Simulation summary

r2SCAN+U predicts that UGa2PbI8 (P2/m) has an E_form of -0.72 eV per atom.
r2SCAN predicts that ordered Sr2Ge0.5Si0.5 (R-3m) has an E_form of -0.55 eV per atom.
r2SCAN+U gives Mn3NiCl8 (C222) an E_form of -1.46 eV per atom.
r2SCAN predicts that AlW2B (P63/mmc) has an E_form of -0.14 eV per atom.
r2SCAN predicts that Ta3ZrC4 (Pm-3m) has an E_form of -0.77 eV per atom.
r2SCAN+rVV10 gives Hf3CrSe8 (R-3m) an E_form of -1.28 eV per atom.
r2SCAN+U gives BaMnO3 (P-6m2) an E_form of -2.54 eV per atom.
r2SCAN+U predicts that VAmBaO4 (I4mm) has an E_form of -2.92 eV per atom.
r2SCAN+U predicts that CoNiLi2F6 (R3) has an E_form of -2.66 eV per atom.
r2SCAN predicts that NiRaIO6 (P312) has an E_form of -1.27 eV per atom.
r2SCAN+rVV10 gives In2FeS4 (I-42m) an E_form of -0.67 eV per atom.
r2SCAN predicts that Pd6FeSb (P4/mmm) has an E_form of -0.26 eV per atom.
r2SCAN predicts that RuNiMo (P21/m) has an E_form of -0.02 eV per atom.
r2SCAN gives Y3Mg4Au4 (Immm) an E_form of -0.69 eV per atom.
r2SCAN+rVV10 gives Tc2O3Br4 (C2/m) an E_form of -1.00 eV per atom.
r2SCAN+rVV10 predicts that SrBa3As2N (Immm) has an E_form of -1.13 eV per atom.